Computed values

Crystal, Symmetry, Case, Theory, Computed Eg [eV]
VF2Cl2, P2/c, at 4.5 GPa, HSE06+D3(BJ), 1.9